* (0001) surface of β-Si3N4 with NH2 and NH coverages of 6.0 and 6.0 nm⁻², surface N atom (bonded to 2 H and Si, and to C of the adsorbate; donating an H bond to N; 0.1 Å above the adsorbate-free surface's top heavy atom) beside intact adsorbed CH2, 0.67 nm⁻² coverage: r2SCAN ΔSCF on r2SCAN+rVV10 geometries (remark: its lab check passed, but had no case like this; at best metastable, as a reacted form is lower) N 1s BE (vs. E_vac of the adsorbate-free surface, one-point calibration to experiment) 404.05 eV, binding energy offset of the nitrogen 1s photoemission peak from the substrate's own peak 3.63 eV, initial-state contribution to the substrate-referenced nitrogen 1s binding-energy shift 2.81 eV, N 1s XPS shift due to final-state effects, measured from the substrate's own peak 0.82 eV